DFT results

Task: estimate the hybrid DFT (HSE06) result for a substitutional N impurity at the O site in IGZO (space group P2/m) (ordered-cation cell, O site, neighbours 2 Ga + 2 Zn, d_avg = 1.99 Å, M = 2 μB (q = +1), M = 1 μB (q = 0), metastable at q = 0) (remark: one charge is never the lowest (negative U); such energies were too low in their lab check).
Answer: vertical emission energy if radiative (electron capture at charge +1) 1.37 eV, vertical photoionization energy (electron release from charge 0) 2.96 eV, vertical emission energy if radiative (hole capture at charge 0) 0.06 eV and vertical photoionization energy (hole release from charge +1) 1.65 eV

Q: What does r2SCAN+rVV10 give for H2S on a-SiO2 with 4.1 F per nm² (molecular adsorption, coverage 0.69 nm⁻²) (remark: not checked against measurements; one small patch, and a learned potential made the glass; the surface is metastable, as it has a lower form)?
A: The adsorption energy (negative if bound) is -0.29 eV.